Simulation summary

Na(O2)2 (P4/mbm) by r2SCAN → average electron effective mass 9.30 m0
Mo2 O8 Rh1 Tl1 (P3̄m1, No. 164) by r2SCAN → average electron effective mass 3.00 m0
Au2 Ba1 S2 (I4₁/amd, No. 141) by r2SCAN+rVV10 → average electron effective mass 0.42 m0
Ba3 Hf2 O9 U1 (P3̄m1, No. 164) by r2SCAN+U → average electron effective mass 0.89 m0
Np1 O6 Rb3 Sr2 (C2/m, No. 12) by r2SCAN → average electron effective mass 14.00 m0
K4 O12 Pu3 Rb1 (Im3̄m, No. 229) by r2SCAN → average electron effective mass 2.00 m0
K2NaGaSb2 (Ibam) by r2SCAN+rVV10 → average electron effective mass 0.88 m0
As2 Ba1 Co2 O8 (R3̄, No. 148) by r2SCAN+U → average electron effective mass 0.43 m0
CsBrF2 (Pnma) by r2SCAN → average electron effective mass 3.40 m0
Br2 Cl1 I1 Li4 (Pmn2₁, No. 31) by r2SCAN+rVV10 → average electron effective mass 0.42 m0
C₁₆H₁₄FeN₆S₄ (P1̄, No. 2) by r2SCAN+rVV10 → average electron effective mass 4.20 m0
Ba1 F5 Y1 (C2/c, No. 15) by r2SCAN → average electron effective mass 0.64 m0